First-principles data

Crystal; Symmetry; System; Theory; Remark; Result
a-MoO₃ with 4.1 OH/nm² (Mo native oxide model); -; reaction HfCl4 → HfCl3* + Cl*, supercell area 1.46 nm², p_gas = 10 Pa; transition-state theory on rev-vdW-DF2//r2SCAN+rVV10; "this method missed its lab check on sticking probabilities; an upper limit; from a constrained structure, not a true saddle; one patch of a glass that a learned potential made; other bonds change too; the product can fall back, so it assumes a further step that takes 1 s; with estimated vibrations"; "log10 of the net rate per site in s⁻¹, ignoring competing reactions (150 °C) -4.6; log10 of the net rate per site in s⁻¹, ignoring competing reactions (250 °C) -6.4; log10 of the net rate per site in s⁻¹, ignoring competing reactions (350 °C) -7.6; log10 of the net rate per site in s⁻¹, ignoring competing reactions (450 °C) -8.4"
3C-SiC; F-43m; O on C's site, charge +1, 1 unpaired electron; GGA-PBEsol; -; "distance from O to Si (the 3 nearest Si) 2.01 Å; stretching force constant between O and Si (the 3 nearest Si) -1.9 eV/Å²; distance from O to Si (the 4th nearest Si) 2.02 Å; stretching force constant between O and Si (the 4th nearest Si) -1.9 eV/Å²"
amorphous indium gallium zinc oxide with an atomic ratio of In:Ga:Zn = 1:1:2; -; "O atom (neighbours Ga at 1.85 Å (which has 4 O), Zn at 1.99 Å (4 O), Zn at 2.04 Å (4 O), Zn at 2.22 Å (4 O); 2.37 Å from the defect) at interstitial H (charge -1; as H on metal; nearest metals Zn at 1.7 Å, In at 1.9 Å, Zn at 2.3 Å, Zn at 2.9 Å and Ga at 3.1 Å)"; HSE06 on r2SCAN geometries; "such values missed their lab check; a learned potential made the glass; usually not the lowest form at this charge; includes a lasting rearrangement of the glass"; "quadrupole coupling C_Q of ¹⁷O -3.71 MHz; field-gradient asymmetry η 0.72"
reaction Ir(Me-amd)(CO)* → Ir(Me-amd)* + CO* on Al/Ir-terminated IrAl(110); -; Me-amd: N,N'-dimethylacetamidinate; r2SCAN+rVV10//rev-vdW-DF2; this method puts whole depositions too far uphill; reaction energy (each species adsorbed separately) 0.56 eV
bixbyite In2O3; Ia-3; Cl on O's site next to a vacancy of O, in the lowest form on its migration path; HSE06 hybrid DFT; "a rival form or path lies close; not checked against measurements"; "lowest principal value of the elastic dipole (positive if it expands the crystal) (charge +3, Fermi level at the valence band top) 10.6 eV; middle principal value of the elastic dipole (positive if it expands the crystal) (charge +3, Fermi level at the valence band top) 17.5 eV; highest principal value of the elastic dipole (positive if it expands the crystal) (charge +3, Fermi level at the valence band top) 21.4 eV"
gas-phase dissociative electron attachment e⁻ + GaHMe2 → GaMe2 + H⁻; -; -; ωB97M-V//ωB97X-D3(BJ); not checked against measurements; thermochemical threshold energy at 0 K 2.66 eV
Al_Ti in the outermost atomic layer of Ti(0001); -; -; RPBE on rescaled rev-vdW-DF2 geometries; "the same calculation in rev-vdW-DF2 missed its lab check on pure metals; magnetic, but relaxed without spin"; "substitution energy (Al taken from solid Al, Ti returned to solid Ti) -1.28 eV; segregation energy (from the like site 4.5 Å deep, negative if this site is favored) -0.32 eV"
Cu_Ga-H complex near the a-Al₂O₃/a-InGaZnO₄ interface; -; 1.9 Å deep in a-InGaZnO₄, measured from interface 1; HSE06 hybrid DFT; "one site in one model; its depth differs with its charge; this method missed its lab check"; isotropic Cu-63 hyperfine coupling of the atom with the most spin (charge state +2) -310.7 MHz
isolated neutral As–Rh diatomic system; -; head-on approach along the lowest potential curve found, at the stated c.m. energy; scalar-relativistic CCSD(T); not checked against measurements; "distance of closest approach (at 1 eV) 1.711 Å; distance of closest approach (at 3 eV) 1.651 Å; distance of closest approach (at 10 eV) 1.518 Å; distance of closest approach (at 30 eV) 1.338 Å; distance of closest approach (at 100 eV) 1.105 Å; distance of closest approach (at 300 eV) 0.872 Å"
gas-phase reaction Ru(EtCp)Et(CO)2 → Ru(EtCp)H(CO)2 + C2H4; -; -; transition-state theory on ωB97M-V//PBE0-D3(BJ); not checked against measurements; "log10 of the high-pressure rate constant in s⁻¹ (200 °C) -8.6; log10 of the high-pressure rate constant in s⁻¹ (300 °C) -4.7; log10 of the high-pressure rate constant in s⁻¹ (400 °C) -2.0"
surface step CH₃C(C)C(CH)CH₃* + O* → CH₃C(C)C(C)CH₃* + OH* on the (101̄1) face of ruthenium; -; -; harmonic transition-state theory on RPBE//rev-vdW-DF2; -; "log10 of the forward rate constant in s⁻¹ (200 °C, per site at unit coverages) -0.5; log10 of the forward rate constant in s⁻¹ (300 °C, per site at unit coverages) 1.9; log10 of the forward rate constant in s⁻¹ (400 °C, per site at unit coverages) 3.7; log10 of the backward rate constant in s⁻¹ (300 °C, per site at unit coverages) 2.7"
amorphous Al₂O₃ with 7.2×10¹⁴ OH/cm²; -; "reaction O-H* + Ru(EtCp)2 → O-Ru(EtCp)* + EtCpH (Ru(EtCp)2 = bis(ethylcyclopentadienyl)ruthenium) at a full inhibitor layer of acetylacetone (enol) (bound by Hacac + OH* → C5H7O2* + H2O; 3.6 per nm²), less one molecule per cell,, supercell area 1.11 nm², p_gas = 10 Pa"; transition-state theory on ωB97M-V//r2SCAN+rVV10; "not checked against measurements; an unconfirmed saddle; one patch of a glass that a learned potential made; the separated products may be too high; the slab has a lower form; with estimated vibrations"; "log10 of the net rate per site in s⁻¹, ignoring competing reactions (150 °C) -29.1; log10 of the net rate per site in s⁻¹, ignoring competing reactions (250 °C) -23.8; log10 of the net rate per site in s⁻¹, ignoring competing reactions (350 °C) -20.3"
baddeleyite-type hafnium dioxide; -; Se_O center, 4e Wyckoff site, 3 Hf + 1 O neighbours, mean distance 2.19 Å, chemical potentials set to the elemental phases; HSE06 hybrid DFT; "an unsure finite-size correction; not checked against measurements"; formation energy with Fermi level at valence band top (charge +6) -2.58 eV
gaseous BH2(OH2); -; name: aquadihydridoboron; r2SCAN-D4//ωB97X-D3(BJ); "not checked against measurements; the neutral has a lower form"; "vertical ionization energy 6.88 eV; adiabatic ionization energy 5.83 eV; adiabatic electron affinity (the anion is in loosely held pieces) 3.39 eV"
gaseous AlCl(NH2); -; name: amidochloroaluminium; ωB97X-D3(BJ); -; "Al-Cl distance 2.114 Å; Al-N distance 1.767 Å; Cl-Al-N angle 116 degrees"
regular Al-O bond near the interface of amorphous Al2O3 on β-Ga2O3(-201); -; 1.7 Å into the amorphous Al2O3 from interface 1, total charge 0, reaction: among the atoms of Al-O + H2, a step that breaks Al-O and forms Al-H; r2SCAN+rVV10; "one path at one site in one model; an end point may not be fully relaxed; the path dips below its start; not checked against measurements"; reaction energy (final less initial state) -0.16 eV
rhodium monoboride (RhB); P6₃/mmc, No. 194; -; r2SCAN+rVV10//rev-vdW-DF2; not checked against measurements; harmonic enthalpy of formation at 298 K -0.451 eV/atom
gaseous Ru(CO)2(PF3); -; name: dicarbonyl(trifluorophosphine)ruthenium; binary-encounter-Bethe (BEB) theory on Hartree-Fock orbitals with an ωB97M-V threshold; "not checked against measurements; Hartree-Fock's electronic state may differ from DFT's"; "electron-impact ionization rate coefficient (Maxwellian electrons, kT = 2 eV) 5.3e-16 m³/s; electron-impact ionization rate coefficient (Maxwellian electrons, kT = 3 eV) 3.3e-15 m³/s; electron-impact ionization rate coefficient (Maxwellian electrons, kT = 5 eV) 1.8e-14 m³/s; electron-impact ionization rate coefficient (Maxwellian electrons, kT = 10 eV) 9.2e-14 m³/s"
the gas-phase reaction Nb(iBu)F4 → NbF4 + iBu; -; -; a collision-limit estimate on ωB97M(2)//PBE0-D3(BJ); not checked against measurements; "log10 of an upper bound on the high-pressure rate constant in s⁻¹ (200 °C) -5.4; log10 of an upper bound on the high-pressure rate constant in s⁻¹ (300 °C) -1.0; log10 of an upper bound on the high-pressure rate constant in s⁻¹ (400 °C) 2.1"
Ir(111) with a quarter monolayer of O adsorbed at fcc hollows in a (2×2) pattern; -; Al atom (bonded to 3 C, and to O of the surface) of intact adsorbed AlEt3, surface coverage 0.98 nm⁻²; r2SCAN ΔSCF on r2SCAN+rVV10 geometries; "its lab check passed, but had no case like this; its calibration, in a metal, may not carry over; at best metastable, as a reacted form is lower"; core-level Al 2p3/2 binding energy (from the Fermi level, calibrated to one measured line) 71.52 eV
gaseous ZrCp2⁻; -; quartet, anion of: bis(cyclopentadienyl)zirconium; ωB97X-D3(BJ); -; zero-point energy 4.522 eV
amorphous Si3N4 with 4.3 NH2 and 4.3 NH per nm²; -; "reaction N-H* + HfCpCl3 → N-Hf(C5H5)Cl2* + HCl (HfCpCl3 = trichloro(cyclopentadienyl)hafnium) at a full inhibitor layer of acetylacetone (enol) (bound by Hacac + NH2* → C5H7O2* + NH3; 3.4 per nm²), less one molecule per cell,, 1.16 nm² cell"; HSE06-D3(BJ)//r2SCAN+rVV10; "not checked against measurements; its edge-sharing tetrahedra may be unusually reactive; one patch of a glass that a learned potential made; the separated products may be too high; the slab has a lower form"; reaction energy (from the separated reactants to the separated products) 1.28 eV
trimethylsilylated α-cristobalite SiO₂(101) (2.4 OSiMe3/nm², 2.4 OH/nm²); -; "surface C atom (bonded to 3 H, and to C of the adsorbate; 1.4 Å below the adsorbate-free surface's top heavy atom) beside reacted HCOOH (turned into C2H5O2 (with CH3 from the slab, on Si)), surface coverage 0.61 nm⁻²"; r2SCAN ΔSCF on r2SCAN+rVV10 geometries; "its lab check passed, but had no case like this; one of several forms of this termination; other products may be lower"; core-level C 1s binding energy (from the vacuum level of the adsorbate-free surface, calibrated to one measured line) 289.45 eV
oxygen vacancy in amorphous indium–zinc oxide (In:Zn atomic ratio 1:1); -; average over samples; HISS + transition-state theory with r2SCAN prefactors; "a learned potential made the glass; not checked against measurements"; activation energy of the defect's diffusivity (charge +2, 100 to 400 °C) 1.36 eV